Calculated properties

crystal	space group	case	theory	remark	result
orthorhombic PbGe5Si2	Pmm2, No. 25	-	HISS	-	cell volume per atom 23.5 Å³/atom
tetragonal Ga4SnSb2Te	I-42m, No. 121	-	GGA-PBEsol	-	elastic stiffness coefficient c44 34.18 GPa; Hill-averaged Poisson ratio 0.258; aggregate compressional wave velocity VP 3.889 km s⁻¹; shear sound speed (polycrystalline) 2.222 km s⁻¹; Debye temperature from elastic constants 239.1 K
rhombohedral Rb4CdP2	R-3m, No. 166	-	r²SCAN	-	electron band mass 0.28 m0
rhombohedral TlPbTeBr	R3m, No. 160	-	GGA-PBEsol	-	bulk modulus K 28 GPa
MgB2S4	I4/m	-	PET-OMat-S+D3(BJ) (machine-learned potential)	-	bulk modulus K 47 GPa
rhombohedral RbBiSe2	R-3m, No. 166	-	GGA-PBEsol	-	volumetric mass density 5.987 g/cm^3; average nearest-neighbor distance 3.067 angstrom; lattice parameter along the a axis 4.273 angstrom; length of lattice vector c 23.80 angstrom; mean distance d_avg of the 3 nearest atoms from the Se site 2.956 angstrom
CoPt8	I4/mmm	at 5 GPa	GGA-PBEsol	without LO-TO splitting	top zone-centre optical mode 194 cm^-1
hexagonal Fr6Se2IBr	P-6m2, No. 187	under biaxial strain of -1% in the (0001) plane	HSE	-	calculated band-gap energy 2.17 eV
In3Ga2AlAs6	P3m1	-	HSE12s	-	calculated band-gap energy 0.81 eV
orthorhombic MgGaAlO4	Imma, No. 74	using the MgInAlO4 cell parameters	DD-r2SCANH	-	calculated lowest direct band-gap energy E_dir 6.423 eV
tetragonal MgPt2Ga	I4/mmm, No. 139	-	AM05+SOC	doubtful: it includes the strain energy of another functional's geometry	heat of formation -0.70 eV/atom
half-Heusler NbIrGe	-	+3% strain applied along the [111] axis	r2SCAN50	-	calculated band-gap energy 3.52 eV